r2SCAN+rVV10 predicts that a t-Hf₀.₅Zr₀.₅O₂ (101) slab in vacuum (P42/nmc, 5 cation layers) (3 NH₃ adsorbed on each side of the slab per 45 Å² cell, Hf and Zr on alternating planes, indexed to a 3.6 × 3.6 × 5.2 Å bulk cell) (remark: not checked against measurements; it may have no barrier to the lower form; some molecules are loosely bound and turn easily; sensitive to the arrangement of H; only metastable) has a mean Bader charge of NH3 bound to no cations (at the face with the higher vacuum level) of 0.00 e, an avg. bond length of NH₃ bound to 1 cation (higher-E_vac face) of 2.33 Å, an atoms-in-molecules (AIM) charge averaged over NH₃ species bonded to 1 cation on the face with the higher-lying vacuum level of 0.05 e, a mean bond length of oxygen with 2 cation neighbours on the face of higher vacuum level E_vac of 2.04 Å, an average net Bader charge of O with 2 cation neighbors at the face with the higher E_vac of -1.30 e and a mean bond length of oxygen with 3 cation neighbours on the face of higher vacuum level E_vac of 2.13 Å.